| Crystal | Space group | Case | Method | Remark | E_f [eV per atom] |
|---|---|---|---|---|---|
| ZrPt2S3Se3 | P3m1 | - | HSE06+D3(BJ) | doubtful: it includes the strain energy of another functional's geometry | -0.8 |
| Y₂S₂Se | Immm | - | HSE06 | doubtful: it includes the strain energy of another functional's geometry | -2.3 |
| HfCo₅ | Cmmm | - | PET-OMat-S (machine-learned potential) | - | -0.1 |
| HfWB₂ | Amm2 | - | RPA@r²SCAN | - | -0.7 |
| Ba₂SrSb₂ | P-3m1 | - | LDA | - | -1.0 |
| PtZrSnSe₆ | P312 | - | r²SCAN+rVV10 | - | -0.7 |
| Fe₇Ni | Fm-3m | - | r²SCAN+rVV10 | not the ground state | 0.1 |
| BaLaFe₂O₅ | P4/mmm | spin-polarized, FM | PBEsol | - | -2.3 |
| In₂Ge₅ | R-3m | - | PBEsol | - | 0.2 |
| InScS₂ | P2 | - | r2SCAN | doubtful: it includes the strain energy of another functional's geometry | -1.3 |
| Al6NP4As | P3m1 | - | HSE06 | - | -0.6 |
| Y₁₂TlSn₃ | P4/mmm | - | r2SCAN | - | -0.4 |
| V₅Se₂ | I4/mmm | - | RPA@r²SCAN | - | -0.4 |
| W2RuPt9 | P4/mmm | - | HSE06 | - | -0.1 |
| Hf₄CoSe₈ | C2/m | - | PET-OMat-S (machine-learned potential) | - | -1.2 |
| Sc3VIr4 | R-3m | - | SevenNet-0 (machine-learned potential) | - | -0.9 |